DFT results

1. Li6Ca3MgP2N8 (P1, triclinic): r²SCAN total magnetic moment per atom 0.00 μB per atom
2. Ni2ZnSi (Fm-3m, cubic): r²SCAN formation energy -0.37 eV atom⁻¹
3. Cs3Mg2Cl7 (I4/mmm): r²SCAN elastic shear modulus 11 GPa, Young's modulus 29 GPa
4. NbSiAs (P4/nmm, tetragonal): r²SCAN calculated bandgap 0.00 eV [lab value: band gap = 0 eV (PbFCl type, a metal, no gap)]
5. CuAlF6 (P2_1/c, monoclinic): r²SCAN+rVV10 elastic shear modulus 60 GPa, Young's modulus 134 GPa
6. Nb3V8S21 (P-3): r²SCAN formation energy -1.10 eV atom⁻¹
7. Y2Ni2O7 (Fd-3m, cubic): r²SCAN+U calculated bandgap 0.87 eV
8. Na2Mo3F20 (P-3, trigonal): r²SCAN+U+rVV10 formation energy -2.62 eV atom⁻¹